Calculated properties

* rearranged form of amorphous InGaZnO4 with OH, after replacing 0.9 OH per nm² by F, reaction OH(surface) + 1/2 F2(g) → F(surface) + 1/2 O2(g) + 1/2 H2(g), 1.16 nm² cell: RPBE//r²SCAN+rVV10 (remark: not checked against measurements; one patch of a glass that a learned potential made) coverage-averaged reaction energy, 0 → this coverage -0.82 eV
* low quartz (SiO2), C atom occupying a Si lattice site complexed with a Ge atom occupying a Si lattice site, defect charge of 0: r²SCAN q_Bader(O) for one atom 4.3 Å from the defect center -1.63 e, q_Bader(Si) for one atom 4.4 Å from the defect center 3.25 e